Simulation summary

Task: estimate the r²SCAN result for rutile FeF2 (+1% biaxial strain in the (001) plane) (remark: doubtful).
Answer: mean distance to the nearest neighbour 1.986 Å

Q: What does r²SCAN give for ordered Sn0.0625Ge0.0625Si0.875 (space group P-42m, No. 111) (+4.5% uniaxial strain along [001], other dimensions held)?
A: The mean distance to the nearest neighbour is 2.414 Å, the shortest distance from Si to its first shell of neighbours is 2.399 Å and the longest distance from Si to its first shell of neighbours is 2.566 Å.

Q: What does PBE give for TiSi2O6 (space group C2, No. 5) (on the lattice of SnSi2O6)?
A: The mean distance to the nearest neighbour is 1.650 Å and the mean distance from the Ti site to its 4 nearest neighbours is 1.815 Å.

Q: What does r²SCAN give for a sheet of WS2 (-0.5% uniaxial strain along a shortest lattice vector)?
A: The mean distance to the nearest neighbour is 2.406 Å, the height between the outermost atoms is 3.122 Å, the shortest distance from W to its first shell of neighbours is 2.406 Å, the longest distance from W to its first shell of neighbours is 2.411 Å and the transverse strain in the plane is 0.116 %.

Q: What does PBE give for ordered MnS0.5Te0.5 (space group P-6m2, No. 187) (+2.4% shear strain between [11-20] and [0001])?
A: The mean distance to the nearest neighbour is 2.605 Å, the shortest distance from Te to its first shell of neighbours is 2.816 Å and the longest distance from Te to its first shell of neighbours is 2.824 Å.

Task: estimate the PBEsol result for ordered In0.75Ga0.25N (space group Cm, No. 8) (+2.4% biaxial strain in the (100) plane, other dimensions held).
Answer: mean distance to the nearest neighbour 2.079 Å, shortest distance from Ga to its first shell of neighbours 1.988 Å and longest distance from Ga to its first shell of neighbours 2.078 Å

Q: What does r²SCAN give for a 2D sheet of ordered GaTe0.25Se0.25S0.5?
A: The mean distance to the nearest neighbour is 2.397 Å, the height between the outermost atoms is 5.021 Å, the lattice constant a is 3.768 Å, the lattice constant b is 6.481 Å and the mean distance from the Ga site to its 4 nearest neighbours is 2.450 Å.

Task: estimate the PBEsol result for InAl5P2As4 (space group Pmm2, No. 25) (+2.4% biaxial strain in the (010) plane, other dimensions held).
Answer: mean distance to the nearest neighbour 2.474 Å, shortest distance from In to its first shell of neighbours 2.562 Å and longest distance from In to its first shell of neighbours 2.632 Å